MgZnO2 (P4/mmm) | WC | formation energy referenced to the Fm-3m phases of MgO and ZnO: -14.04 meV per atom
Mg3ZnO4 (Pm-3m) | GGA-PBEsol (remark: doubtful: it includes the strain energy of another functional's geometry) | formation energy referenced to the Fm-3m phases of MgO and ZnO: -7.242 meV per atom